formula, space group, case, method, remark, result, lab value
monoclinic Zn2Au5(100) surface, #15, film 12.7 angstroms in thickness, r2SCAN, -, surface energy 1.19 J/m², -
orthorhombic HfSr2S4(100) surface, #55, film 10.9 angstroms in thickness, HSE06, -, electron affinity 3.35 eV, -
tetragonal AlCu3Te4, #121, "neutral Al vacancy defect, 32-atom supercell", optB88-vdW, -, density of states within about 0.4 eV of the Fermi level 0.642 states/eV per atom, -
TaVN, P3m1, "neutral V vacancy, 27-atom cell", HSEsol, -, density of states within about 0.4 eV of the Fermi level 0.373 states/eV per atom, -
orthorhombic RuTaSi(010) surface, #62, film 5.8 angstroms in thickness, r2SCAN, -, calculated band gap 0.00 eV, "bulk RuTaSi (oI36, Ima2): band gap = 0 eV (a metal, no gap)"
monoclinic W5Mo7Nb2, #6, -, r2SCAN, -, density 13.12 g/cm³; mean distance to the nearest neighbour 2.727 Å; lattice constant a 6.920 Å; lattice constant b 4.495 Å; lattice constant c 7.788 Å; β of the conventional cell 111.9 °, -
high-temperature Ru2Ge3, -, "Tc dopant on a Ru site (site 1 of 3), site fraction 1/16", HSE06, doubtful: it includes the strain energy of another functional's geometry, substitution energy 1.23 eV, -
trigonal SnFe5, #164, -, PBEsol, -, volume 12.4 Å³ per atom, -
triclinic Sn2SiGeS4Se4, #1, -, SCAN, doubtful, hole mass (harmonic mean over directions) 0.570 m_e, -
zircon (ZrSiO4), -, "Cr dopant on a Si site, site fraction 1/8", HSE06, -, calculated widest gap near the Fermi level 3.695 eV; calculated gap between filled and empty levels 3.695 eV; net spin moment of the cell 2 μB; largest spin moment on one atom 1.600 μB, "undoped ZrSiO4 (body-centred tetragonal, I41/amd): band gap = 6.5 eV (approximate)"
trigonal Zr6CN, #163, "P dopant on a N site, site fraction 1/4", HSE06, -, density of states within about 0.4 eV of the Fermi level 0.615 states/eV per atom, -
monoclinic NiC2N2Se2, #12, -, PBEsol+DMFT, -, largest lasting moment of a d shell in the paramagnet 1.747 μB; largest instantaneous moment of a d shell 1.834 μB, -
triclinic Sn4Si4C3Ge5, #1, -, optPBE-vdW, -, density of states within about 0.4 eV of the Fermi level 0.098 states/eV per atom, -
rock-salt SrS, Fm-3m, "neutral Sr interstitial, 32-atom cell, S-rich", r2SCAN, -, defect formation energy 9.65 eV, -
AuAlSeS, Cm, -, r2SCAN, -, shear modulus (Hill average) 27.45 GPa; Young's modulus (Hill average) 73.67 GPa; energy of mixing from AuAlS2 and AuAlSe2 in the R-3m structure 6.339 meV/atom; Poisson's ratio (Hill average) 0.342; longitudinal speed of sound in a polycrystal 4.164 km/s; transverse speed of sound in a polycrystal 2.040 km/s, -
orthorhombic CuURbS3, #63, "P dopant on a S site (5-fold site), site fraction 1/18", PBEsol, -, substitution energy 1.55 eV, -
MgLu2TiO6, R-3, "(11-20) surface, 5.4 Å film", HSE06, -, electron affinity 2.15 eV, -
tetragonal GaZn2Sc3(110) surface, #123, film 4.7 angstroms in thickness, HSEsol, -, density of states within about 0.2 eV of the Fermi level 0.790 states/eV per atom, -
tetragonal Pd6MnHf, #123, "Li dopant on a Pd site (next to 4 Hf and 8 Pd), site fraction 1/24", PBEsol, -, density of states within about 0.4 eV of the Fermi level 0.624 states/eV per atom; spin polarisation near the Fermi level 16.13 %; net spin moment of the cell 16.52 μB; largest spin moment on one atom 3.958 μB, -
Mg4Au3Ge, C2/m, -, PET-OMat-S (machine-learned potential), -, volume 18.4 Å³ per atom, -
Pd12AgSn3, P4/mmm, "Sb substituting for Sn (site 1 of 2), 1 in 6", optPBE-vdW, doubtful: it includes the strain energy of another functional's geometry, substitution energy 0.39 eV, -
Nb6WZn, I4/mmm, "Cu substituting for Zn, 1 in 4", PBEsol, -, substitution energy 0.26 eV, -
B2 RuTi, #221, "Pb dopant on a Ru site, doped with 25% lead", r2SCAN, -, density of states within about 0.4 eV of the Fermi level 0.826 states/eV per atom, -
MgWSe4, P2/c, -, HSE06, doubtful: it includes the strain energy of another functional's geometry, energy of formation -0.45 eV per atom, -
triclinic Mo13W2(001) surface, #2, film 12.8 angstroms in thickness, r2SCAN, doubtful: a label or description may not fit the structure that was computed, density of states within about 0.2 eV of the Fermi level 0.661 states/eV per atom, -
tetragonal PdCoSi(100) surface, #129, film 3.5 angstroms in thickness, r2SCAN, -, work function 4.64 eV, -
Rh2O3(II)-type diiron trioxide, -, "Si dopant on an O site (site 1 of 2), site fraction 1/24", HISS, -, calculated widest gap near the Fermi level 0.756 eV; calculated gap between filled and empty levels 0.756 eV; net spin moment of the cell 70 μB; largest spin moment on one atom 4.228 μB, "Fe2O3 (α): band gap = 2.1 eV (approximate, n-type)"
orthorhombic In2TeS(110) surface, #31, film 6.3 angstroms in thickness, HSE06, -, ionization potential 5.49 eV, -
triclinic Nb2AsP, #1, "neutral antisite P on the Nb sublattice (site 1 of 4), 24 atoms per supercell, pure elements as reference", PBEsol, -, defect formation energy 3.69 eV, -
orthorhombic Cu2LiKBr4, #23, -, PET-MAD-S 1.6 (machine-learned potential), -, bulk modulus 12 GPa, -
orthorhombic Cd2OS(110) surface, #36, film 7.0 angstroms in thickness, PBEsol, "doubtful: the cells may differ in a second way, such as a distortion that only some of them made, so their differences needn't come from the stated change", surface energy 0.40 J/m², -
orthorhombic InAuHf, #63, "Cu dopant on an Au site, site fraction 1/10", r2SCAN, -, substitution energy 0.91 eV, -